PBE0-D3(BJ) gives gaseous Mg(SiMe3)Cl a distance from the central Mg to the ligand Si atom of 2.585 Å, a distance from the central Mg to the ligand Cl atom of 2.201 Å, an intrinsic atomic orbital charge on the central Mg of 1.26 e and a q(Mg) of the central atom from Bader analysis of 1.46 e.